{"formula": "HgBe2SSe2", "sg": "P3m1", "xc": "MS-B86bl", "hole effective mass (harmonic mean over directions) [m_e]": 0.359}